Calculated properties

Task: estimate the harmonic transition-state theory on RPBE//rev-vdW-DF2 result for the reaction CpH* → (Cp)* + H* on Ru(0001).
Answer: base-10 logarithm of the forward reaction rate constant in s⁻¹ at 200 °C 10.8, base-10 logarithm of the forward reaction rate constant in s⁻¹ at 300 °C 11.3, base-10 logarithm of the forward reaction rate constant in s⁻¹ at 400 °C 11.6, log10(k_rev/s⁻¹) at 300 °C, per site at unit coverages 4.7 and log10 of the reactive sticking coefficient at 300 °C 0.0

Q: What does harmonic transition-state theory on r2SCAN+rVV10//rev-vdW-DF2 give for the surface reaction SiF2I2* → SiF2I* + I* on the Si-terminated MnP-type RhSi(011) surface (axes b < a < c) (remark: the same calculation in rev-vdW-DF2 missed its lab check on barriers)?
A: The base-10 logarithm of the forward reaction rate constant in s⁻¹ at 200 °C is 10.0, the base-10 logarithm of the forward reaction rate constant in s⁻¹ at 300 °C is 10.6, the base-10 logarithm of the forward reaction rate constant in s⁻¹ at 400 °C is 10.9, the log10(k_rev/s⁻¹) at 300 °C, per site at unit coverages is -3.7 and the log10 of the reactive sticking coefficient at 300 °C is -0.5.

Task: estimate the harmonic transition-state theory on optB88-vdW//rev-vdW-DF2 result for CH3C(CH2)(CH3)N(ads) → CH3C(CH2)CH3(ads) + N(ads) on tetragonal MoSi2(110) (Mo/Si termination) (remark: the same calculation in rev-vdW-DF2 missed its lab check on barriers).
Answer: base-10 logarithm of the forward reaction rate constant in s⁻¹ at 200 °C 8.3, base-10 logarithm of the forward reaction rate constant in s⁻¹ at 300 °C 9.2, base-10 logarithm of the forward reaction rate constant in s⁻¹ at 400 °C 9.8 and log10(k_rev/s⁻¹) at 300 °C, per site at unit coverages 6.3

Task: estimate the harmonic transition-state theory on r2SCAN+rVV10//rev-vdW-DF2 result for the dissociation of Mo(OH)N* into MoN* and OH* on Mo/N-terminated β-Mo2N(001) (remark: the same calculation in rev-vdW-DF2 missed its lab check on barriers).
Answer: base-10 logarithm of the forward reaction rate constant in s⁻¹ at 200 °C -2.2, base-10 logarithm of the forward reaction rate constant in s⁻¹ at 300 °C 0.4, base-10 logarithm of the forward reaction rate constant in s⁻¹ at 400 °C 2.2 and log10(k_rev/s⁻¹) at 300 °C, per site at unit coverages 9.8

Task: estimate the harmonic transition-state theory on rev-vdW-DF2 result for CHCHCCHCHCHC* → CCHCHCHC* + C2H2* on Rh(111) (remark: this method missed its lab check on barriers).
Answer: base-10 logarithm of the forward reaction rate constant in s⁻¹ at 200 °C 2.4, base-10 logarithm of the forward reaction rate constant in s⁻¹ at 300 °C 4.4, base-10 logarithm of the forward reaction rate constant in s⁻¹ at 400 °C 5.9 and log10(k_rev/s⁻¹) at 300 °C, per site at unit coverages 3.0

Task: estimate the harmonic transition-state theory on r2SCAN+rVV10//rev-vdW-DF2 result for CH3N(ads) → CH2N(ads) + H(ads) on the Ir(111) surface (remark: the same calculation in rev-vdW-DF2 missed its lab check on barriers).
Answer: base-10 logarithm of the forward reaction rate constant in s⁻¹ at 200 °C 4.3, base-10 logarithm of the forward reaction rate constant in s⁻¹ at 300 °C 5.8, base-10 logarithm of the forward reaction rate constant in s⁻¹ at 400 °C 6.9 and log10(k_rev/s⁻¹) at 300 °C, per site at unit coverages 5.2

Q: What does harmonic transition-state theory on rev-vdW-DF2 give for Al(Me-amd)I* → AlI* + Me-amd* on the Al/Co-terminated CoAl(110) surface (Me-amd: N,N'-dimethylacetamidinate) (remark: this method missed its lab check on barriers; a bond is so stretched that an adsorbate may be little more than its pieces; the barrier may be far too high, as the path may not begin at the reactant's lowest pose)?
A: The base-10 logarithm of the forward reaction rate constant in s⁻¹ at 200 °C is 0.0, the base-10 logarithm of the forward reaction rate constant in s⁻¹ at 300 °C is 1.7 and the base-10 logarithm of the forward reaction rate constant in s⁻¹ at 400 °C is 2.9.

Task: estimate the harmonic transition-state theory on RPBE//rev-vdW-DF2 result for COOH* → CO* + OH* on Al/Sc-terminated Al3Sc(111).
Answer: base-10 logarithm of the forward reaction rate constant in s⁻¹ at 200 °C 10.9, base-10 logarithm of the forward reaction rate constant in s⁻¹ at 300 °C 11.6, base-10 logarithm of the forward reaction rate constant in s⁻¹ at 400 °C 12.0 and log10(k_rev/s⁻¹) at 300 °C, per site at unit coverages -0.4

Q: What does harmonic transition-state theory on optB88-vdW//rev-vdW-DF2 give for the reaction Al(CH3CH(CH2)CH3)Cl* → Al(CH3CH(CH2)CH3)* + Cl* on Al-terminated θ-CuAl2(001) (remark: the same calculation in rev-vdW-DF2 missed its lab check on barriers)?
A: The base-10 logarithm of the forward reaction rate constant in s⁻¹ at 200 °C is 7.7, the base-10 logarithm of the forward reaction rate constant in s⁻¹ at 300 °C is 8.7, the base-10 logarithm of the forward reaction rate constant in s⁻¹ at 400 °C is 9.3 and the log10(k_rev/s⁻¹) at 300 °C, per site at unit coverages is 11.1.

Q: What does harmonic transition-state theory on optB88-vdW//rev-vdW-DF2 give for SiClCH2CHCH2* → SiCH2CHCH2* + Cl* on Co/Si-terminated CoSi(100) (remark: the same calculation in rev-vdW-DF2 missed its lab check on barriers; close to its periodic image, so may depend on the cell's size)?
A: The base-10 logarithm of the forward reaction rate constant in s⁻¹ at 200 °C is 9.1, the base-10 logarithm of the forward reaction rate constant in s⁻¹ at 300 °C is 9.8, the base-10 logarithm of the forward reaction rate constant in s⁻¹ at 400 °C is 10.3 and the log10(k_rev/s⁻¹) at 300 °C, per site at unit coverages is 12.0.

Task: estimate the harmonic transition-state theory on r2SCAN+rVV10//rev-vdW-DF2 result for the reaction Ni(tmeda)Cl2* + Si* → Ni(tmeda)Cl* + SiCl* on Si-terminated NiSi2(111) (tmeda: tetramethylethylenediamine) (remark: the same calculation in rev-vdW-DF2 missed its lab check on barriers; further bonds break past the saddle).
Answer: log10 k_fwd (s⁻¹ per site, unit coverages) at 200 °C 5.4, log10 k_fwd (s⁻¹ per site, unit coverages) at 300 °C 6.7, log10 k_fwd (s⁻¹ per site, unit coverages) at 400 °C 7.6 and log10(k_rev/s⁻¹) at 300 °C, per site at unit coverages -2.1

Task: estimate the harmonic transition-state theory on RPBE//rev-vdW-DF2 result for SiCl3CH3* → CH3* + SiCl3* on Ni(111) (remark: the path may rise further; only an estimate, as no saddle converged; further bonds break past the saddle; the reactant is unbound in this method, so this means little).
Answer: base-10 logarithm of the forward reaction rate constant in s⁻¹ at 200 °C 3.3, base-10 logarithm of the forward reaction rate constant in s⁻¹ at 300 °C 4.8 and base-10 logarithm of the forward reaction rate constant in s⁻¹ at 400 °C 5.8